compound & space group & system & theory & remark & g(E_F), electronic density of states per atom at the Fermi level [states/(eV atom)] \\
\hline
WSi2 & I4/mmm & freestanding NW (wire axis ∥ [001], D = 0.77 nm), 27 atoms per repeat, as W9Si18 & r²SCAN & magnetic here, unlike the bulk, perhaps spuriously; not relaxed again in its lowest spin state; another spin state competes & 0.693 \\
WC & P-6m2 & substrate-free layer, 1.85 nm thick, parallel to the (0001) plane, 13 atomic layers, both faces W-terminated & PBEsol on rescaled r2SCAN geometries & - & 0.169 \\